With DFT-r2SCAN, we obtain for InGa3P3As (R3m, #160) (in the unit cell of InGa3P3Sb) a calculated band gap of 0.41 eV.
With LDA (VWN), we obtain for LaAu2In2 (I4/mmm, #139) a density of states within about 0.2 eV of the Fermi energy of 0.545 states/eV per atom.
Calculations on VIr3 (Pm-3m, #221) with DFT-r2SCAN (remark: without LO-TO splitting) yield a highest-frequency Γ mode without LO–TO splitting of 183 cm-1.
With DFT-PBEsol, we obtain for CdSnN2 (cadmium tin nitride) (I-42d, #122) an E_f of 0.15 eV/atom.
Calculations on Mo2O3 (R-3c) with vdW-DF2 (remark: doubtful: it includes the strain energy of another functional's geometry) yield an E_f of -2.03 eV/atom.
With DFT-r2SCAN, we obtain for SrAg6F8 (R-3, #148) (remark: doubtful: it relaxed to a cell whose proportions differ from the given one's by over 8%) a static dielectric constant ε0 of 10.2.
Calculations on YHfCu2 (P4/mmm, #123) with r²SCAN+SOC yield an E_f of -0.16 eV/atom.
With mBEEF, we obtain for BaCaV2Ni2Sb4 (C222, #21) (remark: doubtful: it includes the strain energy of another functional's geometry) an E_f of -0.50 eV/atom.
With SevenNet-l3i5 (machine-learned potential), we obtain for ScAgCd2 (Fm-3m, #225) an incompressibility of 69 GPa.
With DFT-PBEsol, we obtain for Ti3Ge (Pm-3m) an E_f of -0.45 eV/atom.
Calculations on CoPdSi (F-43m, #216) (in the unit cell of IrPdSi) with DFT-r2SCAN yield a magnetic moment per atom of 0.11 μB per atom.
Calculations on rhombohedral Bi2Te3 (R-3m) with r²SCAN+D3(BJ) yield a minimum optical phonon frequency ω_min at the Γ point (imaginary modes negative) of 38.56 cm-1, an average lattice thermal conductivity at 300 K of 1.654 W m⁻¹ K⁻¹, an in-plane (⊥ c) lattice thermal conductivity at 300 K of 2.194 W m⁻¹ K⁻¹ and a Tr(κL)/3 at 300 K with zero isotopic mass variance of 1.664 W m⁻¹ K⁻¹. In experiments on it, the thermal conductivity is 1.5 W/(m K) (298 K, approximate) and the thermal conductivity is 0.0157 W/(cm K), or 1.57 W/(m K) (in the basal plane, 300 K, lattice part, extrapolated to zero electrical conductivity).
With PBEsol+D3, we obtain for In2AlP2Sb (P-3m1, #164) (remark: doubtful: it includes the strain energy of another functional's geometry) an E_f of -0.13 eV/atom.
Calculations on Ta2NbC2 (C2/c) with rev-vdW-DF2 yield a density of states within about 0.2 eV of the Fermi energy of 0.372 states/eV per atom.
With PET-OMat-S (machine-learned potential), we obtain for SrMoF6 (P312, #149) (ε_biax = +1.6% in the (11-20) plane) (remark: without LO-TO splitting) a highest-frequency Γ mode without LO–TO splitting of 575 cm-1.
With r²SCAN+D3(BJ), we obtain for Mg3Te2Se (Immm, #71) (remark: doubtful) a conduction-band effective mass of 0.25 m_e.